Calculated properties

r²SCAN with semicore states predicts that an O atom (bonded to 2 In and 1 Zn at 1.96 to 2.12 Å) in underdense amorphous InGaZnO₄ of density 5.24 g/cm³ (defect-free, quenched sample 1) (remark: such values missed their lab check; a learned potential made the glass) has a quadrupole coupling C_Q of ¹⁷O of 4.83 MHz.
r²SCAN+rVV10 gives a C atom (in C8H22HfN3; bonded to 3 H and C; one of 4 alike) of the adsorbed product of the step O-Hf(NEt2)3* + NH3 → O-Hf(NH2)(NEt2)2* + HNEt2 (earlier: Hf(NEt2)4 binds at O-H and loses NEt2 as HNEt2) on α-cristobalite SiO₂(101) with 4.9 Q³ silanols/nm² (coverage 0.61 per nm²) (remark: the product may have lower forms) a bond length C-H of 1.09 Å, a bond length C-C of 1.52 Å and a height above the adsorbate-free surface's top heavy atom of 1.6 Å.